Computed values

## ScAlO3 (P21/m), under biaxial strain of +3% in the (100) plane, other dimensions fixed
HSE06 results
calculated E_gap: 6.34 eV